Computed values

r²SCAN+rVV10 gives the (010) surface of Y6NiBr10 (P-1) (8.1 Å film) an electron affinity of 3.30 eV.
HISS predicts that Pb3CdSSe3 (Cm) has a theoretical smallest direct gap of 1.585 eV and a hole mass (harmonic mean over directions) of 0.248 m_e.
HSE06 predicts that a neutral germanium antisite on the silicon site (site 1 of 5) in Ge7Si5 (Pm) (germanium-rich, 24 atoms/cell) (remark: doubtful: it includes the strain energy of another functional's geometry) has a formation energy of 0.01 eV.
HSE06 predicts that SnSi3 (P1) has a mean distance from Sn to its 4 nearest neighbours of 2.609 Å.